| Crystal | System | Method | Remark | IR band intensity per simulation cell (electric field along the surface normal) [km/mol] |
|---|---|---|---|---|
| low-cristobalite SiO2(101) (single-silanol coverage: 4.9 nm⁻²) | band of the Si-O stretch of OH bonded to Si (mixed with the bend of OH bonded to Si; motion of the slab's own bonds; 5 modes per cell) at the reacting site before the step O-H* + HfCp(NMe2)3 → O-Hf(NMe2)3* + CpH, 1.6 nm² surface cell | rev-vdW-DF2 | not checked against measurements | 320 |